Calculated properties

formula, space group, case, method, remark, result
nitrided SiO2 on Si(001), -, Si atom (bonded to 1 N at 1.85 Å and 3 Si at 2.33 to 2.45 Å; bonded to the added N; 2.4 Å into the Si from the interface) at a Si dangling bond (backed by three Si) with N in place of the Si (charge 0; 1.8 Å into the Si from the interface) in a stack, r²SCAN ΔSCF on HSE06 geometries, atoms' shifts narrowly missed their lab check; one small model of the interface; the frozen core made Si's shifts 12% too large in test molecules, ΔE_B(Si 2p) referenced to the mean E_B inside the Si without the defect 0.85 eV
zircon-type hafnium orthosilicate, -, "pair made of an oxygen vacancy and an oxygen vacancy (V_{O}–V_{O}), charge +2, atom: Si with 2 O at 1.61 Å, 1.6 Å from the defect", PBEsol ΔSCF on r²SCAN geometries, such values missed their lab check; the frozen core may make Si's shifts 10 to 20% too large, change in silicon 2p binding energy from its perfect-crystal value 0.48 eV
SiO2 on (11-20) 4H-SiC, -, Si atom (bonded to 3 O at 1.61 to 1.63 Å and 1 Si at 2.35 Å; 1.3 Å from the defect's centre; 4.8 Å into the amorphous SiO2 from the interface) at an O vacancy (charge 0; 4.4 Å into the amorphous SiO2 from the interface) in a stack, r²SCAN ΔSCF on HSE06 geometries, atoms' shifts narrowly missed their lab check; one small model of the interface; the frozen core made Si's shifts 12% too large in test molecules, change in the same atom's Si 2p binding energy on introducing the defect -0.52 eV
Si4O5N2/Si(001), -, Si atom (bonded to 2 O at 1.62 to 1.63 Å and 2 Si at 2.37 to 2.42 Å; bonded to the added O; 0.9 Å into the Si from the interface) at a regular Si-Si bond with added O (charge 0; 0.9 Å into the Si from the interface) in a stack, r²SCAN ΔSCF on HSE06 geometries, atoms' shifts narrowly missed their lab check; one small model of the interface; the frozen core made Si's shifts 12% too large in test molecules, ΔE_B(Si 2p) referenced to the mean E_B inside the Si without the defect 1.89 eV
β-silicon nitride, No. 176, "iridium interstitial (Ir_{i}), charge -3, atom: Si with 4 N at 1.80 to 1.83 Å and 1 Ir at 2.33 Å, 2.3 Å from the defect", r²SCAN ΔSCF, such values missed their lab check; the frozen core may make Si's shifts 10 to 20% too large, "change in silicon 2p binding energy from its perfect-crystal value -2.56 eV; initial-state component of the silicon 2p XPS chemical shift, referenced to the defect-free host -2.12 eV; final-state relaxation contribution to the Si 2p BE shift from the perfect-lattice value -0.44 eV"
SiO2 on (1-100)-oriented GaN, -, Si atom (bonded to 3 O at 1.62 to 1.66 Å and 1 Si at 2.44 Å; 1.4 Å from the defect's centre; 5.7 Å into the amorphous SiO2 from the interface) at an O vacancy (charge 0; 5.5 Å into the amorphous SiO2 from the interface) in a stack, HSE06 ΔSCF, atoms' shifts narrowly missed their lab check; one small model of the interface; the frozen core made Si's shifts 12% too large in test molecules, ΔE_B(Si 2p) referenced to the average line position inside the a-SiO2 layer without the defect -0.42 eV
Si2N2O/Si(001), -, Si atom (bonded to 3 N at 1.64 to 1.85 Å and 1 O at 1.66 Å; 0.0 Å from the defect's centre; 3.6 Å into the amorphous Si2N2O from the interface) at a Si dangling bond (backed by two N and one O) (charge +1; 3.6 Å into the amorphous Si2N2O from the interface) in a stack, HSE06 ΔSCF, atoms' shifts narrowly missed their lab check; one small model of the interface; the frozen core made Si's shifts 12% too large in test molecules; includes this model's interface dipole, ΔE_B(Si 2p) referenced to the mean E_B inside the Si without the defect 3.98 eV
SiO2 on strained Si0.5Ge0.5(001) lattice-matched in plane to Si, -, "Si atom (bonded to 2 Si at 2.33 to 2.34 Å and 1 Ge at 2.38 Å; 0.0 Å from the defect's centre; 0.7 Å into the Si0.5Ge0.5 from the interface) at a Si dangling bond (backed by two Si and one Ge, a model of the Pb1 centre) (charge -1; 0.7 Å into the Si0.5Ge0.5 from the interface) in a stack", r²SCAN ΔSCF on HSE06 geometries, atoms' shifts narrowly missed their lab check; one small model of the interface; the alloy is an ordered stand-in; the frozen core made Si's shifts 12% too large in test molecules, change in the same atom's Si 2p binding energy on introducing the defect -1.53 eV